A pair made of an interstitial nitrogen atom and an interstitial nitrogen atom in monoclinic HfO2 in P2_1/c (spin-1/2 center with charge +1 and roughly C1 symmetry) was studied in HSE06 (remark: this charge is never the stable one), where its net spin on all the Hf atoms equals 0.04 electrons, its net spin on all the N atoms equals 0.67 electrons and its net spin on all the O atoms equals 0.29 electrons.